Computed values

* rock-salt TaC [Fm-3m], at 2.5 GPa: DFT (PBEsol) bulk modulus 357 GPa [measured: TaC (rock salt, Fm-3m) at ambient pressure: bulk modulus = 283 GPa (single crystal, from measured single-crystal elastic constants)]
* NbIr [P4/mmm]: DFT (PBEsol) bulk modulus 282 GPa [measured: bulk modulus = 301 GPa (CuAu type)]
* cubic MoRu2Al [#225]: DFT (PBEsol) bulk modulus 265 GPa
* Zr3CN2 [I4/mmm]: PET-OMat-S (machine-learned potential) bulk modulus 232 GPa
* half-Heusler ZrNiGe: DFT (PBEsol) bulk modulus 152 GPa
* tetragonal AlBN2 [#115]: DFT (PBEsol) bulk modulus 268 GPa
* full-Heusler ScPd2Sn: DFT-LDA bulk modulus 155 GPa
* tetragonal NbSiC [#129]: DFT (PBEsol) bulk modulus 202 GPa